First-principles data

According to DFT (r2SCAN), an O atom (bonded to 1 Ga and 2 Zn; 3.50 Å from the defect) at interstitial H (charge +1; as a hydroxyl; nearest metals Ga at 2.5 Å, Zn at 2.5 Å, Zn at 2.7 Å, Ga at 2.8 Å and Ga at 3.0 Å) in am-InGaZnO4 (remark: not checked against measurements; a learned potential made the glass; includes a lasting rearrangement of the glass; without the cell's charged background, about 0.2 eV higher per unit of positive charge; with the core hole its sign may differ) has an O 1s binding energy shift in the initial-state approximation, relative to the O mean in the pristine film of -0.64 eV and a defect-induced initial-state shift in the O 1s binding energy of the same atom of -0.10 eV.